{"formula": "Sc2SnAs", "sg": "R-3m, #166", "xc": "r2SCAN", "density of states within about 0.4 eV of the Fermi level [states/eV per atom]": 0.355}